First-principles data

Compound; Case; Method; Remark; Result
S on O's site near the interface of amorphous HfO2 on monolayer MoS2; 1.2 Å into the amorphous HfO2 from interface 1, at a site bonded to 3 Hf; r2SCAN+rVV10; "one site in one model; a metastable level in HSE06; the glass itself may hold the carrier; includes a wider rearrangement of the stack; the same calculation in HSE06 missed its lab check"; "transition level above valence band of monolayer MoS2 (+2/0) 0.72 eV; transition level above valence band of monolayer MoS2 (+1/0) 0.40 eV"
V_S–2F complex near the a-Al₂O₃/monolayer MoS₂ interface; 1L-MoS₂ side of interface 1, defect-interface separation 1.5 Å; r2SCAN+rVV10; "one site in one model; includes a wider rearrangement of the stack; its depth differs with its charge; the same calculation in HSE06 missed its lab check"; transition level above valence band of monolayer MoS2 (0/-1) 1.22 eV